Simulation summary

Formula  Space group  Case  Method  Remark  Result  measured
Mg2SnSiO6  R3  -  PBE  -  mean electron effective mass 0.37 m_e  -
Nb6AsP5  Cm  uniaxial [001] strain of +1%  PBE  -  energy relative to the unstrained cell 1.076 meV/atom; uniaxial stress, positive in tension 2.223 GPa  -
Ti3V2N5  R-3m  -  PET-MAD-S 1.6 (machine-learned potential)  -  volume 9.2 Å³/atom  -
WTeMoO9  P2/m  -  revTPSS  doubtful: it includes the strain energy of another functional's geometry  formation energy -1.49 eV/atom  -
WMoRu6  P-6m2  uniaxial [0001] strain of -1%  PBE  -  computed band gap 0.00 eV  -
WMoO6  P4/nmm  -  SevenNet-l3i5 (machine-learned potential)  -  volume 14.6 Å³/atom  -
MnCoPtNi  Pmmm  -  PBE  -  mean Fermi velocity 2.572 10⁵ m/s; spin polarisation near the Fermi level -10.94 %; largest spin moment on one atom 3.236 μB  -
rutile SnO2  P4_2/mnm  -  PBE  -  bulk modulus 171 GPa  bulk modulus = 200 GPa (cassiterite, isothermal)